Computed values

reaction Ru(C2H5)(Cp)* → Ru(C2H5)* + (Cp)* on Ru(10-11) by harmonic transition-state theory on r²SCAN+rVV10//rev-vdW-DF2 (remark: the same calculation in rev-vdW-DF2 missed its lab check on barriers; the barrier may be far too high, as the path may not begin at the reactant's lowest pose) => lg(k<sub>fwd</sub>/s⁻¹) at 200 °C 4.9, lg(k<sub>fwd</sub>/s⁻¹) at 300 °C 6.2, lg(k<sub>fwd</sub>/s⁻¹) at 400 °C 7.1, log10 of the reverse rate coefficient in s⁻¹ per surface site at 300 °C, for unit coverages of the reacting species -0.2
*CH<sub>3</sub>N → *CH<sub>3</sub> + *N over Ni(111) by harmonic transition-state theory on r²SCAN+rVV10//rev-vdW-DF2 (remark: the same calculation in rev-vdW-DF2 missed its lab check on barriers) => lg(k<sub>fwd</sub>/s⁻¹) at 200 °C -4.3, lg(k<sub>fwd</sub>/s⁻¹) at 300 °C -1.2, lg(k<sub>fwd</sub>/s⁻¹) at 400 °C 0.9, log10 of the reverse rate coefficient in s⁻¹ per surface site at 300 °C, for unit coverages of the reacting species 0.9
CHCHCHCCH* → CHCHCCH* + CH* over the Si-terminated (011) facet of IrSi (b < a < c) by harmonic transition-state theory on RPBE//rev-vdW-DF2 => lg(k<sub>fwd</sub>/s⁻¹) at 200 °C -2.3, lg(k<sub>fwd</sub>/s⁻¹) at 300 °C 0.5, lg(k<sub>fwd</sub>/s⁻¹) at 400 °C 2.4, log10 of the reverse rate coefficient in s⁻¹ per surface site at 300 °C, for unit coverages of the reacting species 5.9
*CH<sub>3</sub>NCH → *CH<sub>3</sub>NC + *H over Mo(321) by harmonic transition-state theory on r²SCAN+rVV10//rev-vdW-DF2 (remark: the same calculation in rev-vdW-DF2 missed its lab check on barriers) => lg(k<sub>fwd</sub>/s⁻¹) at 200 °C 8.5, lg(k<sub>fwd</sub>/s⁻¹) at 300 °C 9.4, lg(k<sub>fwd</sub>/s⁻¹) at 400 °C 10.0, log10 of the reverse rate coefficient in s⁻¹ per surface site at 300 °C, for unit coverages of the reacting species 4.0
surface reaction Al(CH<sub>3</sub>)<sub>2</sub>* + CoCl<sub>2</sub>* ⟶ Al(CH<sub>3</sub>)<sub>2</sub>Cl* + CoCl* on the Al/Co-terminated CoAl(110) slab by harmonic transition-state theory on r²SCAN+rVV10//rev-vdW-DF2 (remark: the same calculation in rev-vdW-DF2 missed its lab check on barriers; the energy of spin polarization is rev-vdW-DF2's; the saddle has no imaginary mode on a rigid slab; close to its periodic image, so may depend on the cell's size; may be too high, as its change with spin is borrowed; a lower path, on which other bonds change too, may exist; the barrier may be too low, as DFT didn't follow the whole path; the slab's lower magnetic state isn't used) => base-10 logarithm of the per-site forward rate constant in s⁻¹ at 200 °C and unit coverages 5.8, base-10 logarithm of the per-site forward rate constant in s⁻¹ at 300 °C and unit coverages 6.8, base-10 logarithm of the per-site forward rate constant in s⁻¹ at 400 °C and unit coverages 7.5
reaction Al(Me-amd)* → Al* + Me-amd* on Al/Ir-terminated IrAl(110), Me-amd: N,N'-dimethylacetamidinate by harmonic transition-state theory on RPBE//rev-vdW-DF2 (remark: the saddle has no imaginary mode on a rigid slab; DFT didn't follow the whole path) => lg(k<sub>fwd</sub>/s⁻¹) at 200 °C -10.3, lg(k<sub>fwd</sub>/s⁻¹) at 300 °C -6.7, lg(k<sub>fwd</sub>/s⁻¹) at 400 °C -4.1, log10 of the reverse rate coefficient in s⁻¹ per surface site at 300 °C, for unit coverages of the reacting species 10.3
dissociation of Ta(CH<sub>3</sub>C(CH<sub>2</sub>)(CH<sub>3</sub>)N)* into Ta* and CH<sub>3</sub>C(CH<sub>2</sub>)(CH<sub>3</sub>)N* on Al-terminated Al<sub>3</sub>Ta(110) by harmonic transition-state theory on rev-vdW-DF2 (remark: this method missed its lab check on barriers; the surface itself rearranges) => lg(k<sub>fwd</sub>/s⁻¹) at 200 °C -9.0, lg(k<sub>fwd</sub>/s⁻¹) at 300 °C -5.2, lg(k<sub>fwd</sub>/s⁻¹) at 400 °C -2.5, log10 of the reverse rate coefficient in s⁻¹ per surface site at 300 °C, for unit coverages of the reacting species 3.9
reaction Ru(tmm)(CO)* → Ru(tmm)* + CO* on Al-terminated RuAl(100), tmm: trimethylenemethane by harmonic transition-state theory on rev-vdW-DF2 (remark: this method missed its lab check on barriers) => lg(k<sub>fwd</sub>/s⁻¹) at 200 °C -3.1, lg(k<sub>fwd</sub>/s⁻¹) at 300 °C -0.4, lg(k<sub>fwd</sub>/s⁻¹) at 400 °C 1.6, log10 of the reverse rate coefficient in s⁻¹ per surface site at 300 °C, for unit coverages of the reacting species 10.6
dissociation of adsorbed SiBr<sub>3</sub>Cl into SiBr<sub>3</sub>* and Cl* on Si-terminated t-MoSi<sub>2</sub>(112) (tetragonal) by harmonic transition-state theory on optB88-vdW//rev-vdW-DF2 (remark: the same calculation in rev-vdW-DF2 missed its lab check on barriers) => lg(k<sub>fwd</sub>/s⁻¹) at 200 °C 7.2, lg(k<sub>fwd</sub>/s⁻¹) at 300 °C 8.3, lg(k<sub>fwd</sub>/s⁻¹) at 400 °C 9.1, log10 of the reverse rate coefficient in s⁻¹ per surface site at 300 °C, for unit coverages of the reacting species -5.4, log10 of the probability of reaction per surface impingement from the gas at 300 °C -3.5
the reaction Si(CH3)(N(C(CH3)(NCH(CH3)2))(CH(CH3)2))* → iPr-amd* + SiCH3* on Cu(111), iPr-amd: N,N'-diisopropylacetamidinate by harmonic transition-state theory on optB88-vdW//rev-vdW-DF2 (remark: the same calculation in rev-vdW-DF2 missed its lab check on barriers) => lg(k<sub>fwd</sub>/s⁻¹) at 200 °C 6.6, lg(k<sub>fwd</sub>/s⁻¹) at 300 °C 7.5, lg(k<sub>fwd</sub>/s⁻¹) at 400 °C 8.2, log10 of the reverse rate coefficient in s⁻¹ per surface site at 300 °C, for unit coverages of the reacting species 9.0
the reaction Si2* → 2 Si* on Ni-terminated δ-Ni2Si(100) (axes b < a < c) by harmonic transition-state theory on rev-vdW-DF2 (remark: this method missed its lab check on barriers; the saddle has no imaginary mode on a rigid slab) => lg(k<sub>fwd</sub>/s⁻¹) at 200 °C 8.9, lg(k<sub>fwd</sub>/s⁻¹) at 300 °C 9.6, lg(k<sub>fwd</sub>/s⁻¹) at 400 °C 10.1
Mo(NH)F* → MoF* + NH* on the Mo/N-terminated β-Mo<sub>2</sub>N(001) surface by harmonic transition-state theory on RPBE//rev-vdW-DF2 (remark: the barrier may be far too high, as the path may not begin at the reactant's lowest pose) => lg(k<sub>fwd</sub>/s⁻¹) at 200 °C 1.5, lg(k<sub>fwd</sub>/s⁻¹) at 300 °C 3.7, lg(k<sub>fwd</sub>/s⁻¹) at 400 °C 5.2, log10 of the reverse rate coefficient in s⁻¹ per surface site at 300 °C, for unit coverages of the reacting species 6.8
the reaction SiBr2Cl* → SiBr2* + Cl* on Si-terminated Mo5Si3(110) by harmonic transition-state theory on RPBE//rev-vdW-DF2 (remark: further bonds break past the saddle) => lg(k<sub>fwd</sub>/s⁻¹) at 200 °C 6.5, lg(k<sub>fwd</sub>/s⁻¹) at 300 °C 7.6, lg(k<sub>fwd</sub>/s⁻¹) at 400 °C 8.3, log10 of the reverse rate coefficient in s⁻¹ per surface site at 300 °C, for unit coverages of the reacting species 0.0
IrF<sub>6</sub>* → IrF<sub>5</sub>* + F* on Ir(111) precovered with 5.8 NH/nm², lateral cell area: 1.03 nm² by harmonic transition-state theory on optB88-vdW//rev-vdW-DF2 (remark: the same calculation in rev-vdW-DF2 missed its lab check on clean surfaces' barriers; the layer rearranges into a higher form than its reference, and a lower one may exist; may be too fast, as any rise to the separated fragments isn't counted) => lg(k<sub>fwd</sub>/s⁻¹) at 200 °C 6.6, lg(k<sub>fwd</sub>/s⁻¹) at 300 °C 7.6, lg(k<sub>fwd</sub>/s⁻¹) at 400 °C 8.3, log10 of the unblocked reaction probability per gas-surface encounter at 300 °C (no blocking by the layer) 0.0
SiHCl<sub>3</sub>(a) → SiCl<sub>3</sub>(a) + H(a) on the (110) face of CsCl-prototype RuSi terminated by both Ru and Si by harmonic transition-state theory on RPBE//rev-vdW-DF2 (remark: the path may rise further; it probably has a faster way to split; only an estimate, as no saddle converged; the reactant is unbound in this method, so this means little) => lg(k<sub>fwd</sub>/s⁻¹) at 200 °C 13.0, lg(k<sub>fwd</sub>/s⁻¹) at 300 °C 13.1, lg(k<sub>fwd</sub>/s⁻¹) at 400 °C 13.1
CH<sub>2</sub>CC* → CHCC* + H* on Co/Si-terminated CoSi(100) by harmonic transition-state theory on rev-vdW-DF2 (remark: this method missed its lab check on barriers) => lg(k<sub>fwd</sub>/s⁻¹) at 200 °C 5.1, lg(k<sub>fwd</sub>/s⁻¹) at 300 °C 6.4, lg(k<sub>fwd</sub>/s⁻¹) at 400 °C 7.3, log10 of the reverse rate coefficient in s⁻¹ per surface site at 300 °C, for unit coverages of the reacting species 7.6
Rh(211) surface reaction cyclo[CH<sub>2</sub>CH<sub>2</sub>CH<sub>2</sub>CHCH<sub>2</sub>CH<sub>2</sub>CHCH]* → 1,5-cyclooctadiene* + H*, cod: 1,5-cyclooctadiene by harmonic transition-state theory on RPBE//rev-vdW-DF2 => lg(k<sub>fwd</sub>/s⁻¹) at 200 °C 12.1, lg(k<sub>fwd</sub>/s⁻¹) at 300 °C 12.4, lg(k<sub>fwd</sub>/s⁻¹) at 400 °C 12.6, log10 of the reverse rate coefficient in s⁻¹ per surface site at 300 °C, for unit coverages of the reacting species 6.4
I atom transfer from adsorbed SiHI<sub>2</sub> to the Si-terminated NbSi<sub>2</sub>(10-12) surface, leaving SiHI* by harmonic transition-state theory on r²SCAN+rVV10//rev-vdW-DF2 (remark: the same calculation in rev-vdW-DF2 missed its lab check on barriers; no saddle, as the path falls straight to the products) => lg(k<sub>fwd</sub>/s⁻¹) at 200 °C 12.7, lg(k<sub>fwd</sub>/s⁻¹) at 300 °C 12.6, lg(k<sub>fwd</sub>/s⁻¹) at 400 °C 12.5, log10 of the reverse rate coefficient in s⁻¹ per surface site at 300 °C, for unit coverages of the reacting species 4.4
TiBr<sub>4</sub>(a) + H(a) → TiBr<sub>3</sub>(a) + HBr(a) on Al<sub>3</sub>Ti(110) (Al-terminated) by harmonic transition-state theory on r²SCAN+rVV10//rev-vdW-DF2 (remark: the same calculation in rev-vdW-DF2 missed its lab check on barriers; may include the slab's own magnetism; the program warned about an electronic state; only an estimate, as no saddle converged) => base-10 logarithm of the per-site forward rate constant in s⁻¹ at 200 °C and unit coverages -3.7, base-10 logarithm of the per-site forward rate constant in s⁻¹ at 300 °C and unit coverages -0.6, base-10 logarithm of the per-site forward rate constant in s⁻¹ at 400 °C and unit coverages 1.6, log10 of the reverse rate coefficient in s⁻¹ per surface site at 300 °C, for unit coverages of the reacting species 11.8
the reaction BHN(CH3)2* → BN(CH3)2* + H* on W(110) by harmonic transition-state theory on optB88-vdW//rev-vdW-DF2 (remark: the same calculation in rev-vdW-DF2 missed its lab check on barriers) => lg(k<sub>fwd</sub>/s⁻¹) at 200 °C 9.6, lg(k<sub>fwd</sub>/s⁻¹) at 300 °C 10.2, lg(k<sub>fwd</sub>/s⁻¹) at 400 °C 10.7, log10 of the reverse rate coefficient in s⁻¹ per surface site at 300 °C, for unit coverages of the reacting species 9.1
H–N bond scission of NH* to H* + N* over the Si termination of NiSi<sub>2</sub>(111) by harmonic transition-state theory on optB88-vdW//rev-vdW-DF2 (remark: the same calculation in rev-vdW-DF2 missed its lab check on barriers) => lg(k<sub>fwd</sub>/s⁻¹) at 200 °C 1.6, lg(k<sub>fwd</sub>/s⁻¹) at 300 °C 3.6, lg(k<sub>fwd</sub>/s⁻¹) at 400 °C 5.1, log10 of the reverse rate coefficient in s⁻¹ per surface site at 300 °C, for unit coverages of the reacting species 8.0
the reaction Ti(N(CH3)2)2N* + H* → Ti(N(CH3)2)N* + HN(CH3)2* on N/Ti-terminated TiN(100) by harmonic transition-state theory on RPBE//rev-vdW-DF2 (remark: the saddle is only one stage's, and another may be higher; DFT didn't follow the whole path) => base-10 logarithm of the per-site forward rate constant in s⁻¹ at 200 °C and unit coverages -0.2, base-10 logarithm of the per-site forward rate constant in s⁻¹ at 300 °C and unit coverages 2.2, base-10 logarithm of the per-site forward rate constant in s⁻¹ at 400 °C and unit coverages 3.9, log10 of the reverse rate coefficient in s⁻¹ per surface site at 300 °C, for unit coverages of the reacting species 10.1
CHOH* → COH* + H* on Al/Rh-terminated RhAl(110) by harmonic transition-state theory on RPBE//rev-vdW-DF2 => lg(k<sub>fwd</sub>/s⁻¹) at 200 °C 6.2, lg(k<sub>fwd</sub>/s⁻¹) at 300 °C 7.4, lg(k<sub>fwd</sub>/s⁻¹) at 400 °C 8.2, log10 of the reverse rate coefficient in s⁻¹ per surface site at 300 °C, for unit coverages of the reacting species 5.0
surface reaction CH<sub>3</sub>NH_ads → CH<sub>3</sub>_ads + NH_ads on C54 TiSi<sub>2</sub>(111), Si termination by harmonic transition-state theory on rev-vdW-DF2 (remark: this method missed its lab check on barriers) => lg(k<sub>fwd</sub>/s⁻¹) at 200 °C -4.8, lg(k<sub>fwd</sub>/s⁻¹) at 300 °C -1.5, lg(k<sub>fwd</sub>/s⁻¹) at 400 °C 0.8